Simulation summary

1. orthorhombic Ce<sub>4</sub>Pt<sub>3</sub>Au in Pmm2: PBEsol density 12.13 g/cm³, mean distance to the nearest neighbour 2.923 Å, lattice constant a 3.790 Å, lattice constant b 4.437 Å, lattice constant c 10.93 Å, mean distance from the Ce site to its 7 nearest neighbours 3.012 Å
2. monoclinic Nb<sub>4</sub>Pt<sub>2</sub>In<sub>5</sub> in P2/m: r2SCAN density 10.55 g/cm³, mean distance to the nearest neighbour 2.810 Å, lattice constant a 7.471 Å, lattice constant b 2.943 Å, lattice constant c 9.573 Å, β of the conventional cell 93.38 °
3. tetragonal Mg<sub>2</sub>La<sub>2</sub>Sb<sub>2</sub>C in I4/mmm: r2SCAN density 5.468 g/cm³, mean distance to the nearest neighbour 2.627 Å, lattice constant a 4.622 Å, lattice constant c 16.55 Å, mean distance from the C site to its 6 nearest neighbours 2.375 Å
4. B1 cesium chloride: PBEsol density 3.405 g/cm³, mean distance to the nearest neighbour 3.450 Å, lattice constant a 6.899 Å, mean distance from the Cs site to its 6 nearest neighbours 3.450 Å [measured: density = 3.23 g/cm³ (halite type, high-temperature phase), a = 7.094 Å (B1, high-temperature form, above 470 C)]
5. tetragonal Co2 Mn2 Y1 in I4/mmm, tetragonal: PBEsol (remark: not the ground state) density 7.364 g/cm³, mean distance to the nearest neighbour 2.410 Å, lattice constant a 3.911 Å, lattice constant c 9.338 Å, mean distance from the Mn site to its 4 nearest neighbours 2.304 Å
6. trigonal SrMnWO<sub>6</sub> in P312: r2SCAN density 5.827 g/cm³, mean distance to the nearest neighbour 1.973 Å, lattice constant a 5.087 Å, lattice constant c 5.371 Å, mean distance from the Sr site to its 6 nearest neighbours 2.532 Å
7. triclinic Tl<sub>2</sub>SnSe<sub>3</sub> in P-1: PBEsol density 7.216 g/cm³, mean distance to the nearest neighbour 2.733 Å, lattice constant a 6.470 Å, lattice constant b 7.181 Å, lattice constant c 7.957 Å, mean distance from the Sn site to its 4 nearest neighbours 2.561 Å [measured: Tl2SnSe3 (tetragonal): density = 7.23 g/cm³ (calculated from lattice parameters, X-ray)]
8. SeO3 in P6322: r2SCAN density 5.746 g/cm³, mean distance to the nearest neighbour 1.833 Å, lattice constant a 4.510 Å, lattice constant c 4.166 Å, mean distance from the Se site to its 6 nearest neighbours 1.833 Å [measured: SeO3 (tetragonal, P-421c): density = 3.44 g/cm³ (298 K)]
9. ScFeCr2O6 in R3: r2SCAN (remark: not the ground state) density 4.839 g/cm³, mean distance to the nearest neighbour 1.977 Å, lattice constant a 5.109 Å, lattice constant c 13.70 Å, mean distance from the Fe site to its 6 nearest neighbours 2.045 Å
10. orthorhombic Ti<sub>2</sub>Ag<sub>3</sub>Al<sub>3</sub> in Pmmm: r2SCAN density 6.351 g/cm³, mean distance to the nearest neighbour 2.782 Å, lattice constant a 4.093 Å, lattice constant b 4.176 Å, lattice constant c 7.653 Å, mean distance from the Ag site to its 12 nearest neighbours 2.861 Å
11. orthorhombic Co<sub>4</sub>Ni<sub>2</sub>Pd<sub>3</sub> in Immm: r2SCAN density 10.11 g/cm³, mean distance to the nearest neighbour 2.475 Å, lattice constant a 3.510 Å, lattice constant b 7.862 Å, lattice constant c 8.006 Å, mean distance from the Co site to its 12 nearest neighbours 2.584 Å
12. monoclinic TaNb<sub>4</sub>TiC<sub>3</sub> in Cm: r2SCAN density 8.487 g/cm³, mean distance to the nearest neighbour 2.155 Å, lattice constant a 15.97 Å, lattice constant b 3.149 Å, lattice constant c 4.965 Å, β of the conventional cell 94.24 °
13. tetragonal MnGaGe in P4/nmm, AFM, alternating (100) planes: r2SCAN density 6.743 g/cm³, mean distance to the nearest neighbour 2.537 Å
14. BaPtIrSi2 in I-4m2: r2SCAN density 9.103 g/cm³, mean distance to the nearest neighbour 2.612 Å, lattice constant a 4.044 Å, lattice constant c 12.96 Å, mean distance from the Si site to its 4 nearest neighbours 2.401 Å
15. CuMoO4 in P4/nbm: r2SCAN density 5.877 g/cm³, mean distance to the nearest neighbour 1.880 Å, lattice constant a 5.132 Å, lattice constant c 4.796 Å, mean distance from the Cu site to its 8 nearest neighbours 2.232 Å
16. CaSiSeO6 in P312: r2SCAN density 4.062 g/cm³, mean distance to the nearest neighbour 1.852 Å, lattice constant a 4.741 Å, lattice constant c 5.105 Å, mean distance from the Si site to its 6 nearest neighbours 1.785 Å